First-principles data

## Sr2TiSnO6 (P4/mmm)
SevenNet-0+D3(BJ) (machine-learned potential) results
formation energy from the elements: -2.81 eV atom⁻¹